Computed values

[harmonic transition-state theory on RPBE//rev-vdW-DF2] bond scission of adsorbed CHCHCHC that gives CCHCHC* and H* on ruthenium (0001): log10 of the forward rate constant in s⁻¹ (200 °C) = 10.7, log10 of the forward rate constant in s⁻¹ (300 °C) = 11.2, log10 of the forward rate constant in s⁻¹ (400 °C) = 11.5, log10 of the backward rate constant in s⁻¹ (300 °C, per site at unit coverages) = 8.4
[harmonic transition-state theory on optB88-vdW//rev-vdW-DF2] bond scission of adsorbed (CH₃)₃CNH₂ that gives (CH₃)₃CNH* and H* on molybdenum (321) (remark: the same calculation in rev-vdW-DF2 missed its lab check on barriers): log10 of the forward rate constant in s⁻¹ (200 °C) = 7.4, log10 of the forward rate constant in s⁻¹ (300 °C) = 8.4, log10 of the forward rate constant in s⁻¹ (400 °C) = 9.2, log10 of the backward rate constant in s⁻¹ (300 °C, per site at unit coverages) = -3.9, log10 of the reaction probability per collision from the gas (300 °C) = 0.0